Simulation summary

| Formula | Space group | System | Theory | Remark | Si-29 contact hyperfine constant [MHz] | ²⁹Si anisotropic hyperfine parameter b (with A∥ = a + 2b) [MHz] |
|---|---|---|---|---|---|---|
| 4H-carborundum | P6<sub>3</sub>mc | Ag<sub>Si</sub>, 4H polytype, charge -1, spin 1, on the hexagonal site of Si, about C3v symmetry, nucleus: Si with 4 C at 1.81 to 1.90 Å, 3.31 Å from the atom with the most spin, mean of 3 alike | PBEsol on HSE06 geometries | the isotropic part lacks core polarization | -4.47 | -0.53 |
| diamond cubic Si | Fd-3m | B on Si's site next to Se on Si's site, charge 0, spin 1/2, about Cs symmetry, nucleus: Si with 4 Si at 2.36 to 2.37 Å, 5.87 Å from the atom with the most spin, mean of 2 alike | DD-PBE0 on HSE06 geometries | probably depends on the cell's size; the isotropic part lacks core polarization | -15.2 | -0.40 |